Computed values

Formula	Space group	Theory	Result	experimental value
ZnIn30MoO32	P4mm	r2SCAN	volumetric mass density 5.90 g/cm^3; E_hull (compound itself excluded from the hull) 54 meV/atom; cohesion energy 4.16 eV per atom	-
Na23AuSi12O36	P1	HSE06	volumetric mass density 2.91 g/cm^3	-
Ni31MnO32	P2/m	r2SCAN+U	volumetric mass density 6.73 g/cm^3; E_hull (compound itself excluded from the hull) 2 meV/atom	-
CsSn7Se8S6	R-3	r2SCAN+rVV10	volumetric mass density 4.63 g/cm^3; E_hull (compound itself excluded from the hull) 12 meV/atom; cohesion energy 3.52 eV per atom; density of states at the Fermi energy 0.24 per eV per atom	-
GaMo3Te3	P63/m	r2SCAN	volumetric mass density 7.06 g/cm^3; E_hull (compound itself excluded from the hull) 81 meV/atom; cohesion energy 4.01 eV per atom	-
CaMgSi (calcium magnesium silicide)	Pnma	r2SCAN	volumetric mass density 2.24 g/cm^3; E_hull (compound itself excluded from the hull) -80 meV/atom; cohesion energy 3.32 eV per atom	-
Zr18V2O41	P-1	r2SCAN+U	volumetric mass density 5.63 g/cm^3; E_hull (compound itself excluded from the hull) 59 meV/atom	-
U4V2O13(SeO4)4	P-1	r2SCAN+D4	volumetric mass density 5.09 g/cm^3; E_hull (compound itself excluded from the hull) 23 meV/atom	-
YAl3C3	Pbca	r2SCAN	volumetric mass density 3.91 g/cm^3; E_hull (compound itself excluded from the hull) -81 meV/atom; cohesion energy 5.82 eV per atom	-
Mg2NiCu2Si	C2/m	HSE06	volumetric mass density 5.23 g/cm^3; E_hull (compound itself excluded from the hull) 12 meV/atom	-
tetragonal Mo2B	I4/mcm	r2SCAN	volumetric mass density 9.24 g/cm^3; E_hull (compound itself excluded from the hull) 24 meV/atom; cohesion energy 6.14 eV per atom; density of states at the Fermi energy 0.66 per eV per atom	density = 9.3 g/cm³
Na2Er2Hg3	I4/mmm	r2SCAN+rVV10	volumetric mass density 9.03 g/cm^3; E_hull (compound itself excluded from the hull) 26 meV/atom; density of states at the Fermi energy 0.56 per eV per atom	-